According to r²SCAN, Pd₆Sc₅Ca (space group Cmmm) (remark: metallic, and in good metals electrons carry most of the heat) has a bulk modulus divided by modulus of rigidity of 2.96, a longitudinal speed of sound of 4.73 km/s, a speed of sound (transverse waves) of 2.28 km/s, a mean sound velocity v_m of 2.56 km/s, a Debye characteristic temperature of 289 K and a minimum lattice thermal conductivity of 0.74 W m⁻¹ K⁻¹.
At the r²SCAN level, RhMnNbTi (space group P4mm) shows an interband ε_2 at 0.5 eV of 65, an interband ε_2 at 0.75 eV of 47, an interband ε_2 at 1 eV of 55, an interband ε_2 at 1.25 eV of 47, an interband ε_2 at 1.5 eV of 33 and an interband ε_2 at 2 eV of 29.
At the r²SCAN level, Ta3Ga2N (space group P4132) shows a stiffness matrix element C11 of 360 GPa, a stiffness matrix element C12 of 162 GPa and a stiffness matrix element C44 of 123 GPa.
According to r²SCAN, Ta₃Am₂FrO₁₀ (space group P4/mmm) has a magnitude of the Am spin magnetic moment with spin-orbit coupling of 6.00 μ_B.
According to r²SCAN, ordered NiGe₀.₂₅Si₀.₇₅ (space group Pm) has a rigidity modulus of 85.1 GPa, a tensile modulus of 219 GPa, a Poisson's ratio ν of 0.29, a crystal density of 6.64 g/cm3, an incompressibility K of 171 GPa and a universal anisotropic index of 1.7.
According to r²SCAN+rVV10, V₂MnTe₆ (space group C2/m) has a V NQCC (absolute value) of 3.69 MHz and a highest zero-field quadrupole resonance frequency of the V nuclei of 0.758 MHz.
At the r²SCAN level, Au₂ScSr (space group P4/mmm) shows a number of electrons in occupied 3d states per Sc atom of 1.9, a Sc 3d-band center vs. E_F (occupied states) of -2.37 eV, a number of electrons in occupied 5d states per Au atom of 9.7 and an Au 5d-band center vs. E_F (occupied states) of -4.95 eV.
According to r²SCAN, AuPd₅Zr₆ (space group C2/m) has a DOS at the Fermi level of 0.87 per eV per atom.
According to r²SCAN, YbCaH₂Cl₂ (space group P4mm) has an average electron effective mass of 0.64 m₀.
At the HSE06 level, V₃FeS₆ (space group P6₃22) shows a computed energy band gap of 0.55 eV.
According to r²SCAN, Ni3CrSe2S2 (space group Cmm2) has a number of electrons in occupied 3d states per Ni atom of 8.8, a Ni 3d-band center vs. E_F (occupied states) of -1.99 eV, a number of electrons in occupied 3d states per Cr atom of 5.3, a Cr 3d-band center vs. E_F (occupied states) of -2.73 eV, a number of electrons in occupied 4p states per Se atom of 4.4 and a Se 4p-band center vs. E_F (occupied states) of -4.13 eV.
At the r²SCAN level, Hf2Ni3Au (space group P4mm) (remark: metallic, and in good metals electrons carry most of the heat) shows a bulk modulus divided by modulus of rigidity of 2.78, a longitudinal speed of sound of 4.36 km/s, a speed of sound (transverse waves) of 2.15 km/s, a mean sound velocity v_m of 2.41 km/s, a Debye characteristic temperature of 291 K and a minimum lattice thermal conductivity of 0.79 W m⁻¹ K⁻¹.
According to r²SCAN, Rb₂PbO₆H₆ (space group R3̄) has a computed minimum direct energy gap of 2.80 eV and a computed E_gap with SO coupling of 2.80 eV.
According to r²SCAN, Sr2IrPtAl4 (space group Amm2) has an average QTAIM atomic volume of Sr of 20.4 Å³, an average QTAIM atomic volume of Ir of 41.5 Å³, an average QTAIM atomic volume of Pt of 39.5 Å³ and an average QTAIM atomic volume of Al of 14.1 Å³.
According to r²SCAN, NiGe (space group C2/m) has a (ρλ)_max (worst transport axis) of 25.4 ×10⁻¹⁶ Ω m².
According to r²SCAN+rVV10, Bi₂In₃Ba₂ (space group C2/m) has an In–In nearest-neighbor distance of 2.83 Å, a NN In–Bi separation of 3.00 Å and a NN Ba–Bi separation of 3.66 Å.
According to r²SCAN, Zn₃Pt₂RhZr₃ (space group P6̄2m) has a number of electrons in occupied 3d states per Zn atom of 9.9 and a Zn 3d-band center vs. E_F (occupied states) of -7.26 eV.
According to r²SCAN, Sc2SiS (space group Cmcm) has a (ρλ)_max (worst transport axis) of 29.5 ×10⁻¹⁶ Ω m².
At the r²SCAN level, Mg₇Sc₃ (space group C2/m) shows a number of electrons in occupied 3d states per Sc atom of 2.2 and a Sc 3d-band center vs. E_F (occupied states) of -0.95 eV.
At the r²SCAN level, Zn₄Ag₃Sc (space group P4/mmm) shows an interband ε_2 at 0.5 eV of 52, an interband ε_2 at 0.75 eV of 53, an interband ε_2 at 1 eV of 46, an interband ε_2 at 1.25 eV of 30, an interband ε_2 at 1.5 eV of 20 and an interband ε_2 at 2 eV of 15.
According to r²SCAN, Sc3PtN (space group Cmcm) has a cohesive energy including spin-orbit coupling of 5.79 eV/atom.
According to r²SCAN+rVV10, Tl₃RbBr₄ (space group Cmmm) has a computed spin-orbit-corrected direct band-gap energy of 2.33 eV.
According to r²SCAN+U, PtNiO₄ (space group I4₁md) has an average QTAIM atomic volume of Ni of 7.7 Å³, an average QTAIM atomic volume of Pt of 11.5 Å³ and an average QTAIM atomic volume of O of 10.5 Å³.
According to r²SCAN, Al₂Y₆CN (space group Fm3̄m) has a mean Bader effective charge Q_B of Y of 1.53 e, a mean Bader effective charge Q_B of Al of -2.35 e, a mean Bader effective charge Q_B of C of -2.42 e and a mean Bader effective charge Q_B of N of -2.07 e.
At the r²SCAN level, LaPt2O4 (space group I41/a) shows a lightness (L*) of 39, a CIE 1976 a* coordinate of 4, a b* (CIELAB color) of -16 and a CIELAB chroma of 17.
According to r²SCAN+rVV10, PbN₂I₂ (space group C2/m) has a lead electric field gradient (V_zz) of 0.88 ×10²¹ V/m², a (V_xx − V_yy)/V_zz at the Pb site of 0.24, a nitrogen electric field gradient (V_zz) of -11.5 ×10²¹ V/m², a (V_xx − V_yy)/V_zz at the N site of 0.00, a N NQCC (absolute value) of 5.69 MHz and a highest zero-field quadrupole resonance frequency of the N nuclei of 4.27 MHz.
At the r²SCAN level, La3BeSbS7 (space group P63) shows an E_hull of 96 meV atom⁻¹, a cohesive energy of the solid of 4.98 eV/atom, a crystal density of 4.45 g/cm3 and a formation energy per atom including spin-orbit coupling of -1.743 eV/atom.
At the r²SCAN+U+rVV10 level, FeAgKCl₅ (space group C2/c) shows a valence-band separation E_v1 − E_v2 within the VBM spin channel of 0.02 eV.
At the r²SCAN level, ordered SnTa₀.₅Nb₀.₅S₂ (space group P6̄m2) shows a mean interband ε″ (800–2500 nm) of 11.
At the r²SCAN level, Zn₉Pt₂La₃ (space group Immm) shows a volume of 19.0 Å³/atom.
According to r²SCAN+U, Pu₃RbCs₄O₁₂ (space group I4/mmm) has a computed energy band gap of 1.43 eV.
At the r²SCAN level, antiperovskite SnLa₃C shows a lanthanum electric field gradient (V_zz) of -35.8 ×10²¹ V/m², a (V_xx − V_yy)/V_zz at the La site of 0.00, a La NQCC (absolute value) of 178 MHz, a highest zero-field quadrupole resonance frequency of the La nuclei of 38.2 MHz, a tin electric field gradient (V_zz) of 0.00 ×10²¹ V/m² and a carbon electric field gradient (V_zz) of 0.00 ×10²¹ V/m².